DD-r²SCAN gives an Os-for-Hf substitution in monoclinic HfO$_2$ in No. 14 (total spin moment of 2 μB in the 0 charge state and 1 μB in the -1 charge state) (remark: such values missed their lab check) a vertical transition energy for radiative electron capture, initial charge state 0 of 1.71 eV and a Franck-Condon photoionization energy for electron release from charge -1 of 3.49 eV.